PET-OMat-S (machine-learned potential) run on Mn4VFeAl2 (space group P4/mmm, No. 123) (remark: doubtful: the cell and its end members may not have kept one structure) finished: enthalpy of mixing ΔH_mix from the Fm-3m end members Mn2FeAl and Mn2VAl = -2.104 meV per atom